DFT results

Within SevenNet-0 (machine-learned potential), Sr4Cd4SiGe3 (space group I4mm) is found to have a shear modulus (Hill average) of 14.70 GPa, a Young's modulus (Hill average) of 39.70 GPa, an elastic constant C11 of 59.46 GPa, an elastic constant C12 of 37.91 GPa, an elastic constant C13 of 35.79 GPa and an elastic constant C33 of 58.79 GPa.

Within PBEsol, In₂GaAsSb₂ (space group Imm2, No. 44) is found to have a shear modulus (Hill average) of 24.65 GPa, a Young's modulus (Hill average) of 63.27 GPa, a Poisson's ratio (Hill average) of 0.283, a Vickers hardness (empirical estimate) of 3.722 GPa, a longitudinal speed of sound in a polycrystal of 3.800 km/s and a transverse speed of sound in a polycrystal of 2.090 km/s.

Ca₂Cu₂SbAs (space group Imma, No. 74) was studied in SevenNet-l3i5 (machine-learned potential), where its shear modulus (Hill average) equals 19.53 GPa, its Young's modulus (Hill average) equals 51.12 GPa, its highest zone-centre vibration of the computed cell equals 184.7 cm⁻¹, its energy of mixing from CaCuAs and CaCuSb in the P4/nmm structure equals 23.65 meV/atom, its Poisson's ratio (Hill average) equals 0.309 and its longitudinal speed of sound in a polycrystal equals 3.693 km/s.

gallium vanadate (GaVO₄) (space group F4̄3m, No. 216) was studied in PBEsol+U, where its shear modulus (Hill average) equals 15.47 GPa, its Young's modulus (Hill average) equals 43.94 GPa, its elastic constant C11 equals 104.4 GPa, its elastic constant C12 equals 85.81 GPa and its elastic constant C44 equals 21.78 GPa.

LaTi₂Mn₃ (space group P4/mmm, No. 123) was studied in MACE-MPA-0 (machine-learned potential), where its shear modulus (Hill average) equals 43.38 GPa, its Young's modulus (Hill average) equals 108.0 GPa, its elastic constant C11 equals 146.5 GPa, its elastic constant C12 equals 21.01 GPa, its elastic constant C13 equals 48.30 GPa and its elastic constant C33 equals 106.3 GPa.

Within MACE-MPA-0 (machine-learned potential), HfTi2Au9 (space group P-3m1) is found to have a shear modulus (Hill average) of 22.59 GPa, a Young's modulus (Hill average) of 64.19 GPa, a highest zone-centre vibration of the computed cell of 155.0 cm⁻¹, an energy of mixing from TiAu3 and HfAu3 in the Pm-3m structure of -3.986 meV/atom, a Poisson's ratio (Hill average) of 0.421 and a longitudinal speed of sound in a polycrystal of 3.244 km/s.

W₂TaNbC₄ (space group Pmmm, No. 47) was studied in PET-OMAD-S (machine-learned potential), where its shear modulus (Hill average) equals 143.2 GPa, its Young's modulus (Hill average) equals 374.5 GPa, its Poisson's ratio (Hill average) equals 0.308, its longitudinal speed of sound in a polycrystal equals 6.187 km/s, its transverse speed of sound in a polycrystal equals 3.260 km/s and its elastic Debye temperature equals 493.6 K.

Within LDA, Zn₂SnS₄ (space group I4̄2m, No. 121) is found to have a shear modulus (Hill average) of 27.71 GPa, a Young's modulus (Hill average) of 69.51 GPa, an elastic constant C11 of 66.12 GPa, an elastic constant C12 of 33.24 GPa, an elastic constant C13 of 37.88 GPa and an elastic constant C33 of 75.51 GPa.

magnesium indium sulfide (MgIn₂S₄) (space group I4̄2m, No. 121) was studied in PET-OMat-S+D3(BJ) (machine-learned potential), where its shear modulus (Hill average) equals 17.42 GPa, its Young's modulus (Hill average) equals 44.79 GPa, its elastic constant C11 equals 50.60 GPa, its elastic constant C12 equals 35.91 GPa, its elastic constant C13 equals 25.58 GPa and its elastic constant C33 equals 43.05 GPa.

Sn5GeSiC (space group Pm) was studied in PET-OMAD-S (machine-learned potential), where its shear modulus (Hill average) equals 21.36 GPa, its Young's modulus (Hill average) equals 56.81 GPa, its highest zone-centre vibration of the computed cell equals 602.6 cm⁻¹, its Poisson's ratio (Hill average) equals 0.330, its longitudinal speed of sound in a polycrystal equals 3.850 km/s and its transverse speed of sound in a polycrystal equals 1.940 km/s.

Within PET-OMat-S+D3(BJ) (machine-learned potential), Sc₂InAlN₄ (space group R3̄m, No. 166) is found to have a shear modulus (Hill average) of 120.7 GPa, a Young's modulus (Hill average) of 302.1 GPa, an elastic constant C11 of 385.3 GPa, an elastic constant C12 of 125.5 GPa, an elastic constant C13 of 95.92 GPa and an elastic constant C33 of 417.3 GPa.

Ga2Al3As4Sb (space group R3m) was studied in PBEsol, where its shear modulus (Hill average) equals 37.49 GPa, its Young's modulus (Hill average) equals 94.48 GPa, its elastic constant C11 equals 121.8 GPa, its elastic constant C12 equals 39.64 GPa and its elastic constant C13 equals 33.79 GPa.

BaLu₂ZnSe₅ (space group I4/mcm, No. 140) was studied in PET-MAD-S 1.6 (machine-learned potential), where its shear modulus (Hill average) equals 32.83 GPa, its Young's modulus (Hill average) equals 84.07 GPa, its elastic constant C11 equals 98.20 GPa, its elastic constant C12 equals 47.36 GPa, its elastic constant C13 equals 39.35 GPa and its elastic constant C33 equals 127.5 GPa.

Within PET-OMAD-S (machine-learned potential), TaNbCu₃Al₃ (space group P4mm, No. 99) is found to have a shear modulus (Hill average) of 63.72 GPa, a Young's modulus (Hill average) of 165.5 GPa, an elastic constant C11 of 197.8 GPa, an elastic constant C12 of 118.3 GPa, an elastic constant C13 of 98.86 GPa and an elastic constant C33 of 206.1 GPa.

Ti₂NbAl₃ (space group P6̄m2, No. 187) was studied in MACE-MPA-0 (machine-learned potential), where its shear modulus (Hill average) equals 45.74 GPa, its Young's modulus (Hill average) equals 122.9 GPa, its elastic constant C11 equals 166.5 GPa, its elastic constant C12 equals 129.0 GPa, its elastic constant C13 equals 83.81 GPa and its elastic constant C33 equals 256.6 GPa.

Within PET-OMAD-S (machine-learned potential), Ga4Al2BAs7 (space group R3m) is found to have a shear modulus (Hill average) of 39.25 GPa, a Young's modulus (Hill average) of 99.28 GPa, an elastic constant C11 of 125.3 GPa, an elastic constant C12 of 44.21 GPa, an elastic constant C13 of 36.34 GPa and an elastic constant C33 of 149.3 GPa.

Fr2MgTe2 (space group Ibam) was studied in PET-MAD-S 1.6 (machine-learned potential), where its shear modulus (Hill average) equals 6.51 GPa, its Young's modulus (Hill average) equals 16.75 GPa, its Poisson's ratio (Hill average) equals 0.287, its longitudinal speed of sound in a polycrystal equals 2.049 km/s, its transverse speed of sound in a polycrystal equals 1.120 km/s and its elastic Debye temperature equals 103.5 K.

Within PET-MAD-S 1.6 (machine-learned potential), HfTa₃Pd₂Sb₆ (space group Fmm2, No. 42) is found to have a shear modulus (Hill average) of 55.94 GPa, a Young's modulus (Hill average) of 145.7 GPa, a highest zone-centre vibration of the computed cell of 213.6 cm⁻¹, an energy of mixing from Ta2PdSb3 and Hf2PdSb3 in the P-4m2 structure of 3.474 meV/atom, a Poisson's ratio (Hill average) of 0.302 and a longitudinal speed of sound in a polycrystal of 4.222 km/s.

Sn₆Se₅Te (space group C2/m, No. 12) was studied in PET-OMAD-S (machine-learned potential), where its shear modulus (Hill average) equals 22.18 GPa, its Young's modulus (Hill average) equals 57.88 GPa, its Poisson's ratio (Hill average) equals 0.305, its longitudinal speed of sound in a polycrystal equals 3.540 km/s, its transverse speed of sound in a polycrystal equals 1.875 km/s and its elastic Debye temperature equals 207.8 K.

Within PET-OMat-S (machine-learned potential), Hf₃TiRh₄P₄ (space group P4̄3m, No. 215) is found to have a shear modulus (Hill average) of 55.73 GPa, a Young's modulus (Hill average) of 149.9 GPa, an elastic constant C11 of 210.1 GPa, an elastic constant C12 of 136.9 GPa, an elastic constant C44 of 73.91 GPa and a Poisson's ratio (Hill average) of 0.345.

Within MACE-MPA-0 (machine-learned potential), SrPd₂Sn₂ (space group C2/m, No. 12) is found to have a shear modulus (Hill average) of 16.46 GPa, a Young's modulus (Hill average) of 44.88 GPa, a Poisson's ratio (Hill average) of 0.363, a longitudinal speed of sound in a polycrystal of 3.259 km/s, a transverse speed of sound in a polycrystal of 1.510 km/s and an elastic Debye temperature of 173.8 K.

YSi₂NbO₈ (space group I4̄m2, No. 119) was studied in PET-OMat-S (machine-learned potential), where its shear modulus (Hill average) equals 87.54 GPa, its Young's modulus (Hill average) equals 228.0 GPa, its elastic constant C11 equals 351.6 GPa, its elastic constant C12 equals 55.51 GPa, its elastic constant C13 equals 127.9 GPa and its elastic constant C33 equals 438.7 GPa.

Ra₂YSbO₆ (space group Fm3̄m, No. 225) was studied in r2SCAN, where its shear modulus (Hill average) equals 85.68 GPa, its Young's modulus (Hill average) equals 213.5 GPa, its Poisson's ratio (Hill average) equals 0.246, its longitudinal speed of sound in a polycrystal equals 5.586 km/s and its transverse speed of sound in a polycrystal equals 3.243 km/s.

Within PET-OMAD-S (machine-learned potential), TiVC (space group Cm, No. 8) is found to have a shear modulus (Hill average) of 114.0 GPa, a Young's modulus (Hill average) of 288.8 GPa, a Poisson's ratio (Hill average) of 0.266, a longitudinal speed of sound in a polycrystal of 8.210 km/s, a transverse speed of sound in a polycrystal of 4.635 km/s and an elastic Debye temperature of 678.9 K.